| Crystal | Space group | Case | Method | Remark | Enthalpy of formation [eV atom⁻¹] |
|---|---|---|---|---|---|
| Ag2TcF6 | P-3m1, no. 164 | - | r2SCAN-L | doubtful: it includes the strain energy of another functional's geometry | -1.64 |
| Pb2Se3 | C2/c | - | BLYP | doubtful: it includes the strain energy of another functional's geometry | -0.30 |
| Hf4Pd5In | P4/mmm, no. 123 | - | HSE06 | - | -0.73 |
| CrNi3S4 | P-43m, no. 215 | - | LDA | - | -0.70 |
| Sc2O | P6_3mc, no. 186 | - | MS-B86bl | - | -1.85 |
| In3Al3P5Sb | P3m1, no. 156 | - | r2SCAN | - | -0.43 |
| TaNb2WSe8 | P-6m2, no. 187 | - | r2SCAN-L | doubtful: it includes the strain energy of another functional's geometry | -0.82 |
| LuYTl6 | P4/mmm, no. 123 | - | PET-OMAD-S (machine-learned potential) | - | -0.25 |
| Lu6O3N2 | C2/m, no. 12 | - | PBEsol | - | -2.30 |
| Fe7Re6 | R-3m | - | LDA | doubtful: it includes the strain energy of another functional's geometry | -0.16 |
| Sc4AsTeSeS | Imma, no. 74 | Imma site ordering, fraction of unlike pairs = 100% | MACE-MPA-0 (machine-learned potential) | - | -1.52 |
| Ba2PdTe | R-3m, no. 166 | - | LDA | - | -1.06 |
| Sc3Au2Ga | P4/mmm | - | LDA | - | -0.82 |
| AgNi3Sn3 | Cm, no. 8 | - | r2SCAN | - | -0.07 |
| YZnIn | P-62m | - | PBEsol | - | -0.45 |
| Sc4FeCu3 | Pmmm, no. 47 | - | r2SCAN | doubtful: it includes the strain energy of another functional's geometry | -0.17 |
| LiOsF6 | R-3 | - | PBEsol | - | -2.13 |
| WMoTe4 | Amm2, no. 38 | - | BEEF-vdW | - | -0.13 |
| AgCuIn | I4/mmm, no. 139 | - | HSE06 | doubtful: it includes the strain energy of another functional's geometry | 0.04 |
| Pd2C | I4/mcm, no. 140 | - | mBEEF | doubtful | 0.86 |
| Pb5Sn3 | P4/mmm | - | AM05 | doubtful: it includes the strain energy of another functional's geometry | 0.01 |
| C14H4O12 | P-1, no. 2 | - | MACE-MPA-0 (machine-learned potential) | doubtful: it includes the strain energy of another functional's geometry | -0.30 |
| B6P3AsSb2 | P3m1, no. 156 | - | HSE06 | doubtful: it includes the strain energy of another functional's geometry | -0.02 |
| VNi2Si3 | I-42d, no. 122 | - | r2SCAN | - | -0.35 |